Calculated properties

compound	space group	case	method	remark	hole effective mass (harmonic mean over directions) [m_0]
InGaZnO4	R3m, No. 160	-1.5% uniaxial strain along [0001]	PBEsol	doubtful	1.029